{"formula": "fluorinated monoclinic HfO2(-111), with 18.3 F per nm²", "case": "surface Hf atom (bonded to 3 O and 4 F, and to Cl of the adsorbate; 2.0 Å below the adsorbate-free surface's top heavy atom) beside intact adsorbed ZrCl4, coverage 0.76 per nm²", "xc": "r2SCAN on r2SCAN+rVV10 geometries", "remark": "the surface is metastable, as it has a lower form; partly dissociated, with a bond stretched by over 18%; less sure, as electrons probably drifted into a level that the hole pulls down", "Bader atomic charge q(Hf) in the core-hole final state, hole charge counted [e]": 2.81}
{"formula": "single interstitial Hf atom in a-W₄N", "case": "optimized from starting points in the largest free-volume pockets, avg. over sites", "xc": "r²SCAN", "remark": "a learned potential made the glass", "QB(Hf) at the TS of the lowest-Ea hop [e]": 1.42, "volume enclosed by the zero-flux surfaces around Hf at the lowest-barrier hop's saddle point [Å3]": 13.3, "atomic magnetic moment of Hf at the saddle of the minimum-barrier hop [μ_B]": 0, "first-neighbor distance of Hf at the saddle of the hop with the lowest activation energy [Å]": 2.20}
{"formula": "single interstitial Hf atom in a-W₃₉Si₂₃N₃₈", "case": "optimized from starting points in the largest free-volume pockets, avg. over sites", "xc": "r²SCAN", "remark": "a learned potential made the glass", "QB(Hf) at the TS of the lowest-Ea hop [e]": 2.13, "volume enclosed by the zero-flux surfaces around Hf at the lowest-barrier hop's saddle point [Å3]": 12.4, "atomic magnetic moment of Hf at the saddle of the minimum-barrier hop [μ_B]": 0, "first-neighbor distance of Hf at the saddle of the hop with the lowest activation energy [Å]": 2.04}
{"formula": "bare β-Si3N4(0001)", "case": "Hf atom (bonded to 3 N and C, and to 3 N of the surface) of intact adsorbed HfCp(NMe2)3, coverage 0.67 per nm²", "xc": "r2SCAN on r2SCAN+rVV10 geometries", "remark": "the surface is metastable, as it has a lower form; partly dissociated, with a bond stretched by over 18%; at best metastable, as a reacted form is lower; less sure, as electrons probably drifted into a level that the hole pulls down", "Bader atomic charge q(Hf) in the core-hole final state, hole charge counted [e]": 2.34, "extra electrons in the adsorbate's Bader volumes with the core hole relative to the ground state (overestimate of charge transfer)": 0.50}
{"formula": "single interstitial Hf atom in a-Ni₅₀Zr₅₀", "case": "optimized from starting points in the largest free-volume pockets, avg. over sites", "xc": "r²SCAN", "remark": "a learned potential made the glass", "QB(Hf) at the TS of the lowest-Ea hop [e]": 0.75, "volume enclosed by the zero-flux surfaces around Hf at the lowest-barrier hop's saddle point [Å3]": 17.9, "atomic magnetic moment of Hf at the saddle of the minimum-barrier hop [μ_B]": 0, "first-neighbor distance of Hf at the saddle of the hop with the lowest activation energy [Å]": 2.47}
{"formula": "bare 4H-SiC(112̄0)", "case": "Hf atom (bonded to 4 N, and to C of the surface) of intact adsorbed Hf(NMe2)4, 0.93 nm⁻² coverage", "xc": "r2SCAN on r2SCAN+rVV10 geometries", "remark": "partly dissociated, with a bond stretched by over 18%; less sure, as electrons probably drifted into a level that the hole pulls down", "Bader atomic charge q(Hf) in the core-hole final state, hole charge counted [e]": 2.20, "extra electrons in the adsorbate's Bader volumes with the core hole relative to the ground state (overestimate of charge transfer)": 0.52}
{"formula": "HfZrO4", "sg": "Pc", "case": "Pt on Hf's site, polar orthorhombic phase, Hf and Zr in alternate (001) planes, charge -4, atom: Hf with 7 O at 2.10 to 2.38 Å and 1 Pt at 2.61 Å, 2.6 Å from the defect", "xc": "r²SCAN", "QTAIM atomic charge of Hf in the ground state [e]": 2.55, "shift in the QTAIM atomic charge of Hf from its value in the defect-free crystal [e]": -0.11}
{"formula": "silicon (100) surface in the 2×1 reconstruction with one chlorine atom bonded to each dimer atom", "case": "Hf atom (in C13H17HfO; bonded to O and 10 C, and to Cl of the surface) of reacted Hf(MeCp)2Me(OMe) (split into C13H17ClHfO (with Cl from the slab, with no bond to the surface) and CH3 (on Si)), 0.42 nm⁻² coverage", "xc": "r2SCAN on r2SCAN+rVV10 geometries", "remark": "other products may be lower", "atoms-in-molecules (AIM) charge on Hf in the ground state [e]": 2.25, "Bader atomic charge q(Hf) in the core-hole final state, hole charge counted [e]": 2.18, "extra electrons in the adsorbate's Bader volumes with the core hole relative to the ground state (overestimate of charge transfer)": 0.20}